DFT results

Calculations on Se on Si's site next to interstitial O in diamond cubic Si (space group Fd-3m) (charge +2) with r2SCAN (remark: such values missed their lab check; one k-point can split like atoms by about 0.3 eV; the frozen core may make Si's shifts 10 to 20% too large) yield an initial-state Si 2p binding-energy shift from the perfect crystal (one atom 1.5 Å from the defect's centre) of 1.81 eV, an initial-state Si 2p binding-energy shift from the perfect crystal (mean over 2 atoms 2.9 Å from the defect's centre) of 1.54 eV, an initial-state Si 2p binding-energy shift from the perfect crystal (one atom 3.0 Å from the defect's centre) of 0.87 eV, an initial-state Si 2p binding-energy shift from the perfect crystal (mean over 2 atoms 3.3 Å from the defect's centre) of 0.53 eV, an initial-state Si 2p binding-energy shift from the perfect crystal (mean over 2 atoms 3.6 Å from the defect's centre, the lower in value of 2 sorts there) of 0.68 eV and an initial-state Si 2p binding-energy shift from the perfect crystal (one atom 3.6 Å from the defect's centre, the higher in value of 2 sorts there) of 1.41 eV.